Formula & Symmetry & Case & Theory & Remark & Result \\
\hline
extra hydrogen atom in an interstitial position near the boundary between SiO2 (amorphous) and MoS2 (monolayer) & - & 0.4 Å into the monolayer MoS2 from interface 1, bonded to 1 O at charge +1, bonded to 1 H at charge -1 & r2SCAN+rVV10 & one site in one model; a metastable level in HSE06; the defect moves or rebonds away from this site; its depth differs with its charge; the same calculation in HSE06 missed its lab check & Fermi level at the 0/-1 charge-state crossover, relative to the monolayer MoS2 VBM 1.04 eV \\
zinc-blende GaAs & F-43m & Cl on As's site, net spin 0 μB at charge +2 and 1 μB at charge +1 & HSE & one charge is never the lowest (negative U) & ΔQ in the one-dimensional configuration coordinate diagram (+2/+1) 4.38 amu^½ Å; maximum ionic displacement between the +2 and +1 charge states 0.54 Å \\
Si (Fd-3m) with Be on 3.12% of the Si sites (1.5×10²¹ cm⁻³) & - & periodic array of neutral dopants, at the undoped r2SCAN lattice, no spin-orbit coupling & TASK on r2SCAN geometries & not checked against measurements & carrier group velocity at the Fermi surface divided by that of the pristine host band, corrected for the array's zone folding 0.98; retained spectral weight (unfolded band, Fermi surface) 75 %; fraction of the band's weight on beryllium at the Fermi surface 4.7 %; site-projected band weight at the Fermi surface (replaced atom, before doping) 3.1 % \\
cuprite (Cu2O) & - & complex of a Cl atom occupying an O lattice site and a Na atom occupying a Cu lattice site, in its lowest form at each charge & HSE & not checked against measurements & lowest principal value of the defect elastic dipole, q = +1, Fermi energy at the valence-band maximum (expansion positive) 18.8 eV; middle principal elastic dipole moment at charge +1, Fermi level at VBM (sign convention: positive expands the crystal) 18.9 eV; maximum principal elastic dipole, charge +1, E_F − E_VBM = 0 (positive for expansion) 20.9 eV \\
amorphous indium-zinc oxide (5:1 In:Zn) & - & Zn atom (bonded to 4 O; 2.36 Å from the defect) (the lower in coupling of 2 such) at an O vacancy holding two H (charge +2; as one H on metal and a hydroxyl; the missing O was bonded to 3 In; nearest metals In at 2.0 Å, In at 2.1 Å, In at 2.3 Å, Zn at 3.4 Å and In at 3.6 Å) & LAK on r2SCAN geometries & such values missed their lab check; a learned potential made the glass & ⁶⁷Zn quadrupole coupling constant (C_Q) -16.1 MHz \\
thermal atomic layer deposition of iridium on the Ir(211) surface from CpIr(η4-C4H6) followed by H2 & - & doses: 10 Pa for 2 s then 100 Pa for 10 s, with 5 s purges & a mean-field microkinetic model on optB88-vdW//rev-vdW-DF2 (worse than guessing on published processes) & this model missed its lab check; every site acts as a step edge in the model; the precursor already loosens a ligand as it lands; the model has no sink for the precursor's carbon, so any that stays limits growth; the window has gaps & ALD window lower temperature limit, 50–400 °C scan 150 °C \\
reaction Ru(C2H5)Cp(CO)2* → RuCp(CO)2* + C2H5* on Ru(10-15) precovered with 8.9 O per nm² & - & 1.69 nm² cell & rev-vdW-DF2 & the layer has a lower arrangement that the search missed; the program warned about an electronic state; the layer rearranges into a higher form than its reference, and a lower one may exist; the search may have missed a lower arrangement of the layer & d_TS(Ru-C), breaking bond 3.33 Å; magnitude of the imaginary vibrational wavenumber at the saddle point, slab kept rigid 131 cm⁻¹; Bader charge on the adsorbate in the transition state (net) 0.18 e; ZPE difference between transition state and initial state -0.11 eV \\
GeCl4 adsorbed on Si(111), with one H on each top Si atom & - & coverage 0.87 per nm², intact & ωB97M-V//r2SCAN+rVV10 & not checked against measurements & electronic adsorption energy ΔE_ads, exothermic negative -0.35 eV \\
N_O with added H near the a-Al2O3/a-InGaZnO4 interface & - & 6.5 Å into the amorphous InGaZnO4 from interface 1 & HSE & one site in one model; the passivant doesn't stay bonded at the defect & net spin magnetic moment in charge state +3 1 μ_B; maximum Hirshfeld spin moment on a single atom (N), charge state +3 0.60 μ_B \\
hydroxylated (0001) slab of hexagonal La2O3 (OH coverage: 10.0 nm⁻²) & - & Al atom (in C3H7AlO; bonded to O, and to 3 O of the surface) of the adsorbed product of the step O-H* + O-AlMe(OiPr)* → (O)2Al(OiPr)* + CH4 (earlier: AlMe2(OiPr) monomer binds at O-H and loses Me as CH4), coverage 0.83 per nm² & r2SCAN on r2SCAN+rVV10 geometries & one of several forms of this termination; the surface is metastable, as it has a lower form; the product may have lower forms & Bader atomic charge q(Al) in the electronic ground state 2.46 e \\
monoclinic HfO2 & P2_1/c & complex of a Ca atom occupying a Hf lattice site and a N atom occupying an O lattice site, charge +3, at a 3-fold site of O, C1 symmetry, local vibrational mode: the 2nd highest of 2 & r²SCAN & its lab check passed, but had no case like this; the structure may be metastable in r2SCAN; may lie within the host's longitudinal optical band & harm. freq. 861 cm⁻¹; ω_harm (96-site cell, 1 k-point) 864 cm⁻¹; harmonic LVM frequency (defect nitrogen as ¹⁵N instead of ¹⁴N) 844 cm⁻¹ \\
amorphous-phase Si4O5N2 & - & reaction Si-O + H2 → Si-H + H-O of one molecule with one Si-O bond, at one 1.63 Å bond picked as typical, with the attacked Si bonded to 2 O and 2 N, and the leaving O to 2 Si at an angle of 152° to the bond, at the transition state & r2SCAN+rVV10 & a learned potential made the glass; the highest of 2 saddles & imaginary frequency (rest of the glass fixed) 977 cm⁻¹; leaving-group distance d(Si–O_lg) at the attacked Si 1.85 Å; Si(attacked)–H(attacking, from the molecule) distance 1.62 Å; distance between the attacking H of the molecule and the transferred H 1.17 Å; distance between the leaving-group oxygen and the transferring hydrogen 1.12 Å \\
SiCl3N(CH3)2(a) → N(CH3)2(a) + SiCl3(a), CoSi2(110), Co/Si termination & - & - & harmonic transition-state theory on optB88-vdW//rev-vdW-DF2 & the same calculation in rev-vdW-DF2 missed its lab check on barriers; DFT didn't follow the whole path & decadic logarithm of the forward rate coefficient in s⁻¹ at 200 °C 5.3; decadic logarithm of the forward rate coefficient in s⁻¹ at 300 °C 6.5; decadic logarithm of the forward rate coefficient in s⁻¹ at 400 °C 7.3; base-10 logarithm of the per-site reverse rate constant in s⁻¹ at 300 °C and unit coverages -0.5; reactive sticking coefficient at 300 °C (log10) -3.9 \\
h-BN & - & complex of an Al atom occupying a B lattice site and a Be atom occupying a B lattice site, at the measured lattice, charge -1, atom: Al with 4 N at 1.75 to 2.01 Å, part of the defect & HSE06 ΔSCF on r2SCAN geometries & such values missed their lab check, which had only other elements & Al 2p core-level shift with respect to Al_B in the 0 charge state -0.67 eV \\
aqueous wet-etch step cleaving the Ti-N bond of Ti(OH)3-NH2 with HO2⁻ as an intact O-O-bonded species, Ti(OH)3-NH2 representing the oxidised surface of Ti nitride & - & 3 further explicit waters, etchant at 1 mol/L, a path on which the metal first binds the new group & ωB97M-V/SMD//B3LYP-D4 & this method missed its lab check; the metal has fewer neighbors than in many solids, so may react far more easily than its film; the metal may hold too few waters; ωB97M-V's barriers on metals are below measured ones & ΔG‡ at 25 °C (maximum rise in G from the reactants or any prior minimum) 23.8 kJ/mol; decadic logarithm of the Eyring–Polanyi rate per bond in s⁻¹ at 25 °C with etchant at 1 mol dm⁻³ 8.6 \\
Cu & Fm-3m & Co solute atom at the (111) surface, unreconstructed, with the B step (close-packed, with a triangular microfacet), on the vicinal (332) surface with terraces 11.7 Å wide, one Co per 7.6 Å of step, with Co attached to the step as an adatom & GGA-PBEsol & - & magnetic moment on the Co atom 1.8 μ_B \\
TiAl3 & I4/mmm & Mn migration by the vacancy mechanism, starting from Mn on Al's site and a vacancy of Al, whose lowest pair has Mn moved to Ti's site & RPBE on r2SCAN geometries & the same calculation in r2SCAN missed its lab check; a lower, disordered structure isn't counted; an upper bound & activation energy of diffusion at a fixed vacancy concentration 0.76 eV \\
polar o-ZrO2 co-doped on the cation sublattice with Ge (6.25%) and Sn (6.25%) & - & stress-free, one quasi-random Zr28Ge2Sn2O64 cell, uniform polarization reversal with oxygen crossing the cation planes, through Pbcm & r2SCAN+rVV10 & this method missed its lab check; real films switch at far lower fields & theoretical intrinsic coercivity from the steepest slope of the polarization-reversal path, forward 15.9 MV/cm; intrinsic switching field from the maximum slope of the energy path, backward 16.3 MV/cm \\
bare Rh(111) substrate & - & ordered monolayer of the phosphonic acid C6H7O3P (R-PO(OH)2 → RPO3H* + ½ H2, R = phenyl), 3.22 molecules per nm², 1 per cell & optB88-vdW on rev-vdW-DF2 geometries & not checked against measurements; noisy by about 0.05 eV & bare-substrate work function 5.46 eV \\
amorphous indium-gallium oxide (1:5 In:Ga) & - & Ga atom (bonded to 5 O; to 4 O without the defect; 3.47 Å from the defect) at interstitial H (charge -1; as a hydroxyl; nearest metals Ga at 2.3 Å, Ga at 2.5 Å, Ga at 2.6 Å, Ga at 2.7 Å and Ga at 2.9 Å) & r²SCAN & not checked against measurements; a learned potential made the glass; metals trap two of the electrons, and in HSE06 such forms are almost never as stable as charge +1; includes a lasting rearrangement of the glass; without the cell's charged background, about 0.2 eV higher per unit of positive charge; with the core hole its sign may differ & initial-state chemical shift of the Ga 1s binding energy from its mean in the defect-free film -0.60 eV; Ga 1s binding energy shift without final-state effects, relative to the same atom in the absence of the defect -0.57 eV \\
ferroelectric Pca2_1 ZrO2(001) film sandwiched between B-terminated TiB2(0001) electrodes under short-circuit conditions & - & 8 cation planes thick, AlB2-type TiB2 strained to fit the film, abrupt single-domain model, polarization counted from cubic fluorite & r2SCAN+rVV10 & not checked against measurements & E_z in the film (+z along the out-of-plane polarization) 3.8 MV/cm \\
aqueous-phase oxidation by the ClO⁻ anion of the Si–H bond in SiGe modeled as a SiH(GeH3)2–H cluster & - & 3 further explicit waters, etchant at 1 mol/L, multistep oxidation & r2SCAN-D4/SMD//B3LYP-D4 & this method missed its lab check; the change with temperature is unreliable; only the oxidant's O transfer was searched, and its Cl transfer may be much faster & decadic logarithm of the Eyring–Polanyi rate per bond in s⁻¹ at 80 °C with etchant at 1 mol dm⁻³ 4.6 \\
Ge & - & C–vacancy pair, at the measured lattice, charge -2, spin 1, about Cs symmetry, nucleus: Ge with 4 Ge at 2.46 to 2.51 Å, 4.92 Å from the atom with the most spin, mean of 2 alike & DD-PBE0 on HSE06 geometries & - & atomic spin population (Voronoi partitioning) 0.022 electrons \\
Be/Hf co-substituted wurtzite GaN with cation-site fractions of 25% Be and 25% Hf & - & stress-free, one quasi-random Ga24Be12Hf12N48 cell, lowest unconstrained path found for polarization reversal in 48 formula units & HSE06 on r2SCAN+rVV10 geometries & - & theoretical electronic band gap (at the transition state) 3.24 eV \\
HfC & Fm-3m & Cd solute, rich limits set by the pure elements or spontaneous vacancies, ignoring other compounds & PBEsol on r2SCAN geometries & the same calculation in r2SCAN missed its lab check; this route is in doubt & equilibrium activation energy for diffusion by the Hf vacancy mechanism, relative to its most stable site (Hf-rich limit) 11.64 eV; equilibrium activation energy for diffusion by the Hf vacancy mechanism, relative to its most stable site (C-rich limit) 8.44 eV \\
amorphous In-Zn oxide (In:Zn = 2:1) & - & Zn atom (bonded to 4 O; 2.44 Å from the defect) at interstitial H (charge +1; as a hydroxyl; nearest metals Zn at 2.4 Å, In at 2.5 Å, Zn at 2.5 Å, In at 2.9 Å and Zn at 3.1 Å) & r²SCAN & not checked against measurements; a learned potential made the glass; without the cell's charged background, about 0.2 eV higher per unit of positive charge; with the core hole its sign may differ & initial-state chemical shift of the Zn 1s binding energy from its mean in the defect-free film -0.42 eV; Zn 1s binding energy shift without final-state effects, relative to the same atom in the absence of the defect 0.13 eV \\
α-In2Se3-type single layer of AlInS2Se whose five atomic planes run S, Al, Se, In, S from the bottom up & - & the polar form is the one with its fourfold metal below, in a form with sixfold metals and the middle anion centred (AbCaB), on its own relaxed lattice & LDA & not checked against measurements & ΔE relative to the polar phase -99.03 meV per 5-atom cell \\
O_i point defect near the interface of a-Al2O3 on a-InGa3Zn2O8 & - & 0.2 Å into the amorphous InGa3Zn2O8 from interface 1, bonded to 1 O at charge +2, bonded to 2 Ga + 2 Zn at charge -2 & r²SCAN & one site in one model; a metastable level in HSE06; the glass itself may hold the carrier; its depth differs with its charge; the same calculation in HSE06 missed its lab check & (-1/-2) charge transition level above the a-InGa3Zn2O8 VBM 0.84 eV \\
amorphous indium-gallium oxide (1:1 In:Ga) & - & O atom (bonded to 2 In and 1 Ga; 3.96 Å from the defect) at an O vacancy (charge 0; the missing O was bonded to 3 Ga; nearest metals Ga at 1.5 Å, Ga at 1.6 Å, Ga at 2.4 Å, In at 3.4 Å and Ga at 3.4 Å) & HSE06 on r2SCAN geometries & such values missed their lab check; a learned potential made the glass & C_Q(¹⁷O) 4.19 MHz \\
SiH3CH3(ads) → CH3(ads) + SiH3(ads) on Si-terminated MoSi2(112) (tetragonal phase) precovered with 19.4×10¹⁴ Mo atoms/cm² & - & 1.24 nm² cell & rev-vdW-DF2 & - & d_TS(C-Si), breaking bond 2.16 Å; magnitude of the imaginary vibrational wavenumber at the saddle point, slab kept rigid 246 cm⁻¹; Bader charge on the adsorbate in the transition state (net) -0.80 e; ZPE difference between transition state and initial state -0.09 eV \\
interstitial-type F defect in an electrode/dielectric/electrode stack of Ru(0001) and amorphous Al2O3 & - & 8.2 Å from the electrode's outer plane at interface 1, in the amorphous Al2O3, 10.5×10¹³ per cm² & LAK & one site in one model & charge state q(E_F = E_F,electrode) -1 e; electrons donated by the defect to the electrode (Bader) -0.31; Bader charge of the F atom -0.93 e \\
β-Si3N4 & - & complex of a vacant N site and interstitial H, on the N site with 3 Si neighbours at a mean 1.74 Å, net spin 0 μB at charge -2 and 1 μB at charge -3 & HSE & such energies were too low in their lab check & vertical optical ionization energy, electron to the conduction band, initial charge state -3 1.25 eV; vertical optical emission energy, defect to valence band, charge -3 before capture 4.52 eV \\